We ran r²SCAN+rVV10 on the etch step *AlCl + HCl(g) → *AlCl-Cl + H (on 1 Cl) (HCl splitting its H-Cl bond; once the site has reacted with 1 HCl) on clean amorphous Al2O3 surface (r(Al–O) 1.71, 1.79 and 1.82 Å, r(Al–Cl) 2.11 Å in the initial state, 1.11 nm² cell) (remark: one patch of a glass that a learned potential made; charges from the smooth valence density) and found that its total Bader charge of the gas-derived atoms at the transition state is -0.11 e.